Calculated properties

fluorinated bixbyite In2O3(111), with 3.4 bridging F per nm², C atom (in CHO2; bonded to H and 2 O) of reacted HCOOH (split into CHO2 (on In) and H (on O)), coverage 0.56 per nm²; r²SCAN ΔSCF on r²SCAN+rVV10 geometries (remark: not checked against measurements; other products may be lower); C 1s initial-state CLS relative to the C bonded to H and 2 O in the free HCOOH molecule 0.60 eV
hydroxylated hexagonal La2O3(0001), with 10.0 OH per nm², C atom (in C6H6N; bonded to N and 2 C) of the adsorbed product of the step OH* + aniline → NHPh* + H2O, coverage 0.83 per nm²; r²SCAN ΔSCF on r²SCAN+rVV10 geometries (remark: not checked against measurements; one of several forms of this termination; the surface is metastable, as it has a lower form; the product may have lower forms); initial-state part of the C 1s shift (relative to C bonded to N and 2 C in gaseous aniline) -0.79 eV
pristine p(2×2)-reconstructed Ge(100) with buckled dimers, C atom (bonded to H and 2 C; one of 5 alike) of intact adsorbed aniline, surface coverage 0.78 nm⁻²; r²SCAN ΔSCF on r²SCAN+rVV10 geometries (remark: not checked against measurements); initial-state part of the C 1s shift (relative to C bonded to H and 2 C in gaseous aniline, a mean over 5 such atoms) 1.70 eV